First-principles data

Formula, Space group, System, Functional, Remark, Result
Ba2GeBi5, "I4mm, #107", -, r2SCAN+rVV10, -, E_f -0.5 eV atom⁻¹
La2CoSi2, C2/m, -, DFT (r2SCAN), -, largest sphere-integrated spin magnetic moment 1.23 Bohr magnetons
HfAgAu2, "Pmmn, #59", -, DFT (r2SCAN), -, hafnium 5d density of states at the Fermi energy per eV per hafnium atom 0.96; silver 4d density of states at the Fermi energy per eV per silver atom 0.047; gold 5d density of states at the Fermi energy per eV per gold atom 0.085
Ag3(SO4)Cl, P-43m, -, r2SCAN+SOC, -, VB spin splitting 0.00 meV; conduction-band spin splitting Δc 0.00 meV
SrAg2Zn4, "I4/mmm, #139", -, DFT (r2SCAN), -, dNN(Zn–Zn) 2.54 angstrom; dNN(Ag–Ag) 2.72 angstrom; NN Sr–Zn separation 3.05 angstrom
Tl2AgNbS4, "Fddd, #70", -, r2SCAN+rVV10, -, Tl 6s orbital occupancy per atom 1.9; mean energy of the filled thallium 6s states measured from the valence band edge -4.07 eV; Tl 6p orbital occupancy per atom 0.9; Ag 4d orbital occupancy per atom 9.7; mean energy of the filled silver 4d states measured from the valence band edge -3.57 eV; Nb 4d orbital occupancy per atom 4.0
C20H13BrO2S, "P-1, #2", -, DFT (r2SCAN), -, r2SCAN gap without SOC 2.70 eV
Ag7Zr6F31, R-3, -, DFT (r2SCAN), -, bulk modulus B0 89 GPa
LiAlVF6, "P-31c, #163", -, hybrid DFT (HSE06), -, largest sphere-integrated V moment magnitude 2.29 Bohr magnetons
C15H15NO4S, "P-1, #2", -, r2SCAN+rVV10, -, hole effective mass mh* at 17° from [010] 17 m_e; m*h (20° off [01−1]) 39 m_e
TaPt12Sn3, P4/mmm, 119Sn Mössbauer spectrum, DFT (r2SCAN), -, mean isomer shift δ with respect to CaSnO3 or SnO2 1.38 mm/s
AgGaSeS, "I212121, #24", -, DFT (r2SCAN), -, stiffness matrix element C44 24.6 GPa; stiffness matrix element C55 11.5 GPa; stiffness matrix element C66 29.4 GPa
Rb2Sn2BiP, P3m1, -, r2SCAN+rVV10, -, total DOS at the Fermi energy calculated with SOC 0.04 per eV per atom
InRhF6, "R-3, #148", -, r2SCAN shifted to the HSE06 gap, -, static refractive index n(0) 1.64; optical permittivity ε_opt 2.70; index of refraction n for 589 nm light 1.67; birefringence in the long-wavelength limit 0.018; Δn at 589 nm 0.021; Abbe coefficient 37
Cd(CH4N2S)2(SCN)2, "P-1, #2", -, r2SCAN+rVV10, -, stiffness matrix element C44 11.0 GPa; stiffness matrix element C55 13.2 GPa; stiffness matrix element C66 12.8 GPa; stiffness matrix element C14 -0.9 GPa; stiffness matrix element C15 0.8 GPa; stiffness matrix element C16 -3.6 GPa
quaternary Heusler CrFeCoGa, F-43m, -, DFT (r2SCAN), -, plasma frequency 1.27 eV; rms Fermi velocity ⟨v_F²⟩^(1/2) 1.49 ×10⁵ m/s; bulk resistivity × electron mean free path 50.3 ×10⁻¹⁶ Ω m²; transport spin polarization Pt 14 %
Cr4InGaN2, "P-6m2, #187", -, DFT (r2SCAN), -, NN Cr–N separation 2.02 angstrom; NN Cr–Ga separation 2.67 angstrom; NN Cr–In separation 2.87 angstrom
Sc2Fe17C2, "C2/m, #12", -, DFT (r2SCAN), -, scandium 3d density of states at the Fermi energy per eV per scandium atom 0.43; iron 3d density of states at the Fermi energy per eV per iron atom 0.32; carbon 2p density of states at the Fermi energy per eV per carbon atom 0.45
C13H14N2O4S2, "P21, #4", -, r2SCAN+rVV10, -, theoretical Eg 4.1 eV
Hf6Pd7Al16, "Fm-3m, #225", -, DFT (r2SCAN), -, average QTAIM atomic volume of Hf 16.7 Å³; average QTAIM atomic volume of Pd 29.9 Å³; average QTAIM atomic volume of Al 9.8 Å³
ZnMnN, Cm, -, DFT (r2SCAN), -, total magnetic moment per atom 0.0 μB/atom
CaYNiS3, "Cmcm, #63", -, DFT (r2SCAN), -, total magnetic moment per atom 0.2 μB/atom
SmRh3C, Pm-3m, -, DFT (r2SCAN), "metallic, and in good metals electrons carry most of the heat", electronic thermal conductivity from the Wiedemann–Franz law at 300 K 33 W/mK; ratio of bulk to shear moduli (K/G) 2.75; longitudinal speed of sound 5.37 km s⁻¹; shear wave velocity 2.66 km s⁻¹; average sound speed v_avg 2.98 km s⁻¹; Debye temperature θD 363 K; κ_min 0.99 W/mK
LiWF5, "C2/c, #15", -, r2SCAN+U, -, E_f -2.8 eV atom⁻¹
Y2W2O9, "P21/c, #14", -, DFT (r2SCAN), -, average Bader charge of Y 2.32 e; average Bader charge of W 3.11 e; average Bader charge of O -1.21 e
SrSb2Te4, "Cmcm, #63", -, hybrid DFT (HSE06), -, theoretical Eg 0.5 eV
RhPt6Al, "P4/mmm, #123", -, DFT (r2SCAN), -, mean atomic volume 15 Å^3/atom
Hf9InSn2, "P4/mmm, #123", -, DFT (r2SCAN), -, average Bader charge of Hf 0.48 e; average Bader charge of In -1.31 e; average Bader charge of Sn -1.52 e
Tb(HSeO3)(SeO3)·2H2O, P212121, -, r2SCAN+rVV10 shifted to the HSE06 gap, 4f levels left out, "direct-transition absorption onset at α = 1 × 10⁴ cm⁻¹ 6.26 eV; theoretical excess of the optical onset over the energy gap 0.11 eV; direct-transition absorption onset at α = 10 × 10⁴ cm⁻¹ 6.31 eV; linear absorption coefficient (direct transitions, 589 nm) 0.00 per μm; theoretical maximum power conversion efficiency of a 0.5 μm thick solar cell from direct absorption 0.0 %"
GaBr2F, Pnna, -, hybrid DFT (HSE06), -, theoretical Eg 4.4 eV
Y2PtAl6Ge4, "R-3m, #166", -, DFT (r2SCAN), -, Y 4d orbital occupancy per atom 2.0; normalized first moment of the occupied Y 4d projected density of states about EF -3.08 eV; Pt 5d orbital occupancy per atom 9.0; normalized first moment of the occupied Pt 5d projected density of states about EF -4.88 eV; Al 3p orbital occupancy per atom 1.9; normalized first moment of the occupied Al 3p projected density of states about EF -4.66 eV
Ca3Au, "Pnma, #62", -, DFT (r2SCAN), -, NN Ca–Au separation 2.95 angstrom